Computed values

MACE-MPA-0 (machine-learned potential) gives HfTi4C4P in #139 an E_form of -0.7 eV per atom.

r²SCAN predicts that Sc2Ti3N4 in #164 ((0001) plane strained biaxially by +1%) has a mean atomic volume of 11 Å³ per atom.

PET-OMat-S (machine-learned potential) gives Mn4Co2PdNi in #38 a lowest optical-branch frequency at the BZ center (negative for an imaginary mode) of 127.3 1/cm.

GW (G0W0@PBE) predicts that Ca2SbI in P3m1 has a calculated E_g of 2.7 eV.

r²SCAN gives Sr2RuMnO6 in #124 a largest atomic spin magnetic moment of 2.955 μ_B.

r²SCAN gives K2BaPtO4 in I-4m2 a density of states N(E) averaged over approximately E_F ± 0.2 eV of 1.383 states/eV per atom.

PBEsol gives KAgCl3 in #167 ((0001) plane strained biaxially by -0.8%) a density of states N(E) averaged over approximately E_F ± 0.2 eV of 0.250 states/eV per atom, an energy relative to the unstrained structure of 0.524 meV/atom and an average in-plane normal stress (+ tensile, − compressive) of -0.396 GPa.

MACE-MPA-0 (machine-learned potential) predicts that Mg2TeSe5 in C2/c has a lowest optical-branch frequency at the BZ center (negative for an imaginary mode) of -62.85 1/cm.